crystal	symmetry	method	electron-phonon coupling λ
ScZr7	Immm	linear response in r²SCAN	0.32